PBE run on CoCu₃ (space group C2/c, No. 15), (0 0 1) surface plane, 7.0 Å thick film finished: net magnetization = 0.4 Bohr magnetons per atom
MACE-MPA-0 (machine-learned potential) run on PtCoO₂ delafossite, (112̄0) surface plane, 4.3 Å thick film finished: specific surface energy = 1.0 J/m2
PBE run on ordered Si₀.₅Ge₀.₅ (space group Amm2, No. 38), (0 1 0) surface plane, 9.9 Å film with H-terminated surfaces finished: surface energy referenced to the bulk and molecular H₂ = 0.210 J/m2
PBEsol run on ordered Si₂.₅Ge₀.₅C₂ (space group Cm, No. 8), neutral Cu interstitial, 30-site supercell, all Δμ = 0 relative to the elemental phases finished: formation energy E_f = 3.2 eV
PBE run on RbAgC₂N₂ (space group R3̄, No. 148) (remark: doubtful) finished: hole eff. mass (directional harmonic avg.) = 2.432 m₀
r2SCAN run on ScInO₃ (space group Pna2₁, No. 33) finished: ΔEf = -2.8 eV/atom
LDA run on Zn2AsBr (space group R3m), (11-20) surface, 4.0 Å film finished: conduction band minimum below the vacuum level = 3.6 eV
HSE06@PBE run on gamma-InSe (space group R3m, No. 160), isolated sheet, 3-layer finished: VBM depth below vacuum = 5.8 eV
PBEsol run on NaAgBi2O6 (space group R3) finished: calculated Eg = 0.0 eV
PBE+D3(BJ) run on α-quartz SiO₂ (space group P3₂21, No. 154), (0001) surface plane, 10.9 Å thick film finished: conduction band minimum below the vacuum level = 4.6 eV [observed: SiO2 (amorphous): electron affinity = 0.9 eV (298 K)]
SCAN run on Nb₂SeS₃Br₄ (space group Cm, No. 8) (remark: doubtful: it includes the strain energy of another functional's geometry) finished: energy relative to the composition-weighted average of NbSe₂Br₂ and NbS₂Br₂ in their C2/m forms = 5.14 meV atom⁻¹
PBEsol run on HfSnO₄ (space group P2₁/c, No. 14), (0 0 1) surface plane, 5.4 Å thick film finished: VBM depth below vacuum = 6.9 eV
r2SCAN run on SrFe₂As₂ (space group I4/mmm, No. 139) (remark: doubtful) finished: density of electronic states g(E) within roughly 0.4 eV on either side of the Fermi level = 0.678 states/eV per atom
LDA run on 2H-WTe₂, isolated sheet, 1L finished: calculated smallest valence-to-conduction band gap at the same k-point = 1.102 eV
LDA run on YSc (space group P6̄m2, No. 187), (112̄0) surface plane, 6.9 Å thick film finished: E_vac − EF = 3.1 eV
r2SCAN run on ordered Mg₀.₅Cd₀.₅Te (space group R3m, No. 160), Sb-for-Mg substitution, biaxially strained by -2% in the (0001) plane ({111} in cubic notation), substituted fraction 1/7 (remark: doubtful: it includes the strain energy of another functional's geometry) finished: energy of substitution = 4.0 eV